Na2SrO2 (P-3m1) by HISS+SOC => theoretical band gap 5.12 eV
monoclinic SiTe₂ (C2/c, #15) by PBEsol+D3 => volume per atom 31.8 Å³ per atom
tetragonal strontium tin oxide (Sr₂SnO₄) (P4₂/ncm, #138), P_O defect (site 2 of 3), substituted fraction x = 1/16 by SevenNet-l3i5 (machine-learned potential) => substitution energy E_sub 5.65 eV
monoclinic V-W-Cr compound V₃WCr (C2/m, #12), (0 0 1) face, t_film = 5.8 Å by GGA-PBEsol => E_vac − E_F 3.91 eV